First-principles data

| crystal | symmetry | case | theory | result |
|---|---|---|---|---|
| LuFe₄P₂ | P4₂/mnm | double counting: fixed, kelvin: 600 | PBEsol+DMFT at 600 K with a fixed double counting, paramagnetic | PM-state E_gap (DMFT) 0.0 eV; DFT+DMFT mass enhancement factor 2.3; coefficient of the T-linear electronic heat capacity per formula unit in DMFT 65.9 mJ/(mol K²); largest long-lived local moment along one axis in paramagnetic DMFT 1.0 μ_B; largest DMFT instantaneous local moment m_inst along the spin quantisation axis 2.03 μ_B |
| HfTa₂B₇ | P2/m | - | DFT (r2SCAN) | E_f -0.8 eV atom⁻¹ |
| Cs₄AuSbCl₁₀ | P4/mmm | - | hybrid DFT (HSE06) | theoretical smallest direct gap 0.40 eV |
| KFeO2 | P6322 | - | r²SCAN+U | theoretical energy gap 3.6 eV |
| TiMn₂B₄ | Immm | - | DFT (r2SCAN) | largest site-resolved magnetic moment 2.35 μ_B; μ0M 0.90 T; modulus of the electron spin polarization P(EF) 2 %; magnetic energy difference ΔE = E_other − EFM (lowest-energy other order) 24 meV per magnetic atom |
| Ba₂Sr(PO₄)₂ | R3̄m | - | hybrid DFT (HSE06) | theoretical energy gap 7.2 eV |
| spinel ZnCo₂O₄ | - | temperature: 1200 | PET-MAD corrected by r²SCAN+U, by classical dynamics at 300 K | linear thermal expansivity at 300 K by molecular dynamics using an interatomic potential corrected by density functional theory 7.5 ppm/°C |
| Ba₂CdWO₆ | I4/m | - | DFT (r2SCAN) | magnetization M 0.0 μB/atom |